DFT results

m-zirconium oxide, Ca_Zr-Ta_Zr, -2 charge state, S = 1/2, symmetry close to C1
functional: DFT-HSE06
net spin on all the Ca atoms: 0.00 electrons
net spin on all the O atoms: 0.24 electrons
net spin on all the Ta atoms: 0.64 electrons
net spin on all the Zr atoms: 0.12 electrons

m-hafnium dioxide, Ca_Hf-Si_Hf, -1 charge state, S = 1/2, symmetry close to C1
functional: PBEsol on HSE06 geometries
remark: this charge is never the stable one
net spin on all the Ca atoms: 0.00 electrons
net spin on all the Hf atoms: -0.01 electrons
net spin on all the O atoms: 1.01 electrons
net spin on all the Si atoms: 0.00 electrons